Simulation summary

W4Mo3 (Fmmm) (-0.5% biaxial strain in the (001) plane) was studied in LAK, where its volume equals 16 Å³/atom.